DFT results

According to PBEsol, Ca₄Cu₃Zn [Pmm2] has a theoretical band gap of 0.00 eV.